According to GLLB-SC, MgBeZn4S6 in Cm has a conduction-band effective mass of 0.26 m_e.